Simulation summary

* monoclinic (C4H8O2)(Cl2) (C2/m): revPBE+D3 calculated band gap 2.1 eV